DFT results

Crystal & Symmetry & System & Functional & Result \\
\hline
AgNiTi2 & #123 & - & PBEsol+DMFT & largest persistent d-electron local moment in the paramagnet 0.299 Bohr magnetons; largest equal-time local magnetic moment of any d shell 1.690 Bohr magnetons; quasiparticle mass enhancement 1.325 \\
Al2TiSi2 & #164 & - & PBEsol+DMFT & largest persistent d-electron local moment in the paramagnet 0.213 Bohr magnetons; largest equal-time local magnetic moment of any d shell 1.694 Bohr magnetons; quasiparticle mass enhancement 1.207 \\
Fe6SnGe & P4/mmm & - & PBEsol+DMFT & largest persistent d-electron local moment in the paramagnet 2.004 Bohr magnetons; largest equal-time local magnetic moment of any d shell 2.434 Bohr magnetons \\
Pd3Au & I4/mmm & - & PBEsol+DMFT & largest persistent d-electron local moment in the paramagnet 0.115 Bohr magnetons; largest equal-time local magnetic moment of any d shell 0.695 Bohr magnetons; quasiparticle mass enhancement 1.203 \\
Zr2V3Ir & R-3m & - & PBEsol+DMFT & largest persistent d-electron local moment in the paramagnet 0.159 Bohr magnetons; largest equal-time local magnetic moment of any d shell 1.908 Bohr magnetons; quasiparticle mass enhancement 1.206 \\
SnPd & #194 & - & PBEsol+DMFT & largest persistent d-electron local moment in the paramagnet 0.027 Bohr magnetons; largest equal-time local magnetic moment of any d shell 0.710 Bohr magnetons; quasiparticle mass enhancement 1.015 \\
Ni3In & Pm-3m & +2.4% uniaxial strain along [001], other dimensions held & PBEsol+DMFT & largest persistent d-electron local moment in the paramagnet 0.226 Bohr magnetons; largest equal-time local magnetic moment of any d shell 1.006 Bohr magnetons; quasiparticle mass enhancement 1.960 \\
RhKTeSe & #160 & - & PBEsol+DMFT & largest persistent d-electron local moment in the paramagnet 0.027 Bohr magnetons; largest equal-time local magnetic moment of any d shell 1.149 Bohr magnetons \\